DFT results

crystal & case & method & remark & reaction energy [eV] \\
\hline
normal Al-O bond near the interface of a-Al$_2$O$_3$ on a WSe$_2$ monolayer & 1.8 Å into the amorphous Al2O3 from interface 1, total charge 0, reaction: among the atoms of Al-O + H2, a step that breaks Al-O and H-H and forms Al-H, Al-O and O-H & r²SCAN+rVV10 & one path at one site in one model; not checked against measurements & 0.48 \\
regular Zr-O bond near the o-Hf$_{0.5}$Zr$_{0.5}$O$_2$(100)/a-SiO$_2$ interface & 0.6 Å into the orthorhombic Hf0.5Zr0.5O2 from interface 1, total charge 0, reaction: Zr-O + H2O → Zr-OH + H-O & RPBE & one path at one site in one model; not checked against measurements & -0.33 \\
near-interface Ge dangling bond with three Ge back-bonds at HfO$_2$/Ge(001) & 0.7 Å into the Ge from interface 2, the lower (001) face of Ge against HfO2, total charge 0, reaction: Ge-H + HF → Ge-F + H2 & HSE06 & one path at one site in one model; an end point may not be fully relaxed; the path dips below its start; not checked against measurements & 0.36 \\
an O vacancy near the interface of Al-doped HfO2/SiO2 on Si(001) & 0.8 Å into the amorphous SiO2 from interface 2, the first interface of SiO2 with HfO2, total charge 0, reaction: Si-Si + H2 → Si-H + H-Si & HISS & one path at one site in one model; an end point may not be fully relaxed; may include a change elsewhere in the stack; the path dips below its end; not checked against measurements & -0.30 \\
AsGaIn≡As• centre near the interface of Al$_2$O$_3$ on As-terminated In$_{0.5}$Ga$_{0.5}$As(001) & 1.4 Å into the In0.5Ga0.5As from interface 2, the lower As-terminated (001) face of In0.5Ga0.5As against Al2O3, total charge 0, reaction: among the atoms of As• + H2S, a step that forms As-S & r²SCAN+rVV10 & one path at one site in one model; the start was held apart, and is no minimum; not checked against measurements & -0.31 \\